DFT results

According to r2SCAN, monoclinic ordered Ca$_{2}$Ta$_{0.5}$Nb$_{0.5}$N$_{3}$ [C2, no. 5] has a ΔE$_{f}$ of -1.44 eV per atom.
At the r2SCAN level, Co2AlSi [P4/mmm] shows a softest optical mode frequency at q = 0 (negative if unstable) of 204.5 cm⁻¹.